Crystal, Case, Method, Result
TS of the protolysis TaClF4(g) + HCl(g) → TaCl2F3(g) + HF(g), reaction path with spin multiplicity 1, ωB97X-D3(BJ), breaking Ta–F bond length 2.08 angstrom; Mayer bond order of the breaking Ta–F bond 0.55; breaking H–Cl bond length 1.53 angstrom; Mayer bond order of the breaking H–Cl bond 0.53; r(Ta–Cl) for the bond being formed 2.57 angstrom; Mayer bond order of the forming Ta-Cl bond 0.55
initial complex of TaHF4 with BH3 on the gas-phase ligand-exchange pathway to TaH2F3 + BH2F, spin multiplicity 1, ωB97X-D3(BJ), tantalum–fluorine distance for the bond that the reaction cleaves 1.86 angstrom; Mayer bond order for the tantalum–fluorine bond that undergoes cleavage in the reaction 1.08; boron–hydrogen distance for the bond that the reaction cleaves 1.25 angstrom; Mayer bond order for the boron–hydrogen bond that undergoes cleavage in the reaction 0.65; d(Ta–H) for the bond formed by the reaction 2.08 angstrom; Ta-H MBO (bond formed on reaction) 0.30